DFT results

monoclinic Be2IBr3 (Cm) / PET-OMat-S+D3(BJ) (machine-learned potential) / E_f: -1.13 eV/atom
monoclinic In4AsPSb2 (Pc), superlattice, 2/2 stacking / DFT-r2SCAN / E_f: -0.27 eV/atom
orthorhombic ZrSi2CGe2 (Imm2) / TPSS (remark: doubtful: it includes the strain energy of another functional's geometry) / E_f: 0.10 eV/atom
Ni2MnFe (P-6m2), 4 + 4 superlattice / DFT-PBEsol / E_f: 0.03 eV/atom
orthorhombic Ni2PdCoGe2Si2 (Pmm2), superlattice, 2/2 stacking / DFT-r2SCAN / E_f: -0.24 eV/atom
monoclinic Al2Ga2AsP2Sb (Pm) / PET-MAD-S 1.6 (machine-learned potential) / E_f: -0.44 eV/atom
orthorhombic Ta4Si3Ge (Pmmm) / PET-MAD-S 1.6 (machine-learned potential) / E_f: -0.17 eV/atom
trigonal NbYBe2Si2 (P-3m1) / PET-OMAD-S (machine-learned potential) / E_f: -0.61 eV/atom
Mg2Zn2SSe2Te (P-421m), 2 + 2 superlattice / DFT-PBE / E_f: -0.91 eV/atom
cubic Li2BSb (Fm-3m) / PET-OMat-S (machine-learned potential) / E_f: 0.40 eV/atom
monoclinic Ti2Hf2CN (P2), superlattice, 2/2 stacking / DFT (LDA) / E_f: -1.09 eV/atom
trigonal AuSnCu4Ag2 (P3m1), superlattice, 1/1 stacking / DFT-PBEsol / E_f: 0.17 eV/atom